compound & space group & theory & shortest center-to-vertex distance in the Se coordination polyhedron [Å] & maximum first-shell Se–neighbour separation r$_{max}$ [Å] \\
\hline
kieserite-type MgH$_{2}$SeO$_{5}$ & - & DFT-PBE & 1.658 & 1.684 \\
SnGe$_{3}$Se$_{2}$S$_{2}$ & Pm & rev-vdW-DF2 & 2.601 & 3.240 \\
Sn$_{2}$Ge$_{2}$SSe$_{3}$ & Pm & rev-vdW-DF2 & 2.598 & 2.814 \\
CdZn$_{3}$S$_{3}$Se & Cm & DFT-PBE & 2.482 & 2.508 \\
Mg$_{2}$CdZnSe$_{4}$ (magnesium cadmium zinc selenide) & Pm & DFT-PBE & 2.489 & 2.680 \\
InGa$_{7}$Se$_{4}$S$_{4}$ & Cm & PBE+D3(BJ) & 2.442 & 2.608 \\
Hf$_{4}$Se$_{7}$Te & Pm & PBE+D3(BJ) & 2.643 & 2.673 \\
selenium disulfide & C2 & PBE+D3(BJ) & 2.272 & 2.417 \\